clean Si(001)-2×1, band of the Si-H stretch of SiH bonded to three Si (one mode per cell) at the reacting site after the step SiHCl3(g) → SiCl3* + H* (at the two atoms of one dimer (bare Si and bare Si)), 2.4 nm² cell by r2SCAN+rVV10 (remark: not checked against measurements; this method's intensities are noisy on Si and Ge, and weak ones by twofold or more; the product may have lower forms) => absolute IR intensity A per cell (E-field perpendicular to the surface) 8.0 km/mol
amorphous SiO2 surface with 4.1 OH groups per nm², band of the antisymmetric C-H stretch of CH3 bonded to N (mixed with the symmetric C-H stretch of CH3 bonded to C; 7 modes per cell) at the reacting site after the step O-H* + Hf(NEtMe)4 → O-Hf(NEtMe)3* + HNEtMe, computational cell 1.5 nm² in area by rev-vdW-DF2 (remark: not checked against measurements; one small patch, and a learned potential made the glass; the product may have lower forms) => absolute IR intensity A per cell (E-field perpendicular to the surface) 20 km/mol